{"compound": "CaPb2Te3", "space_group": "Immm", "system": "+0.5% uniaxial strain along [010]", "method": "TASK", "remark": "doubtful", "CBM effective mass [mₑ]": 0.18}
{"compound": "HfO₆Pb₂Ti", "space_group": "P4/mmm", "method": "r²SCAN", "remark": "doubtful", "CBM effective mass [mₑ]": 0.80}
{"compound": "cubic bismuth tin oxide", "system": "biaxially strained by -1% in the (110) plane", "method": "r²SCAN", "CBM effective mass [mₑ]": 0.39}
{"compound": "CdMg₄S₂Se₃", "space_group": "Imm2", "method": "r2SCAN+rVV10", "CBM effective mass [mₑ]": 0.24}
{"compound": "In₂O₇Ti₂", "space_group": "C2/m", "method": "HLE17", "remark": "doubtful", "CBM effective mass [mₑ]": 1.75}
{"compound": "NaO₂Yb", "space_group": "R3̄m", "method": "HSE06", "CBM effective mass [mₑ]": 0.39}
{"compound": "C6H8N3S5Re", "space_group": "P-1", "method": "r2SCAN+rVV10", "CBM effective mass [mₑ]": 3.12}
{"compound": "magnesium silicon nitride (MgSiN₂)", "space_group": "Cm", "system": "with the lattice vectors of MgGeN₂", "method": "vdW-DF-cx", "CBM effective mass [mₑ]": 0.29}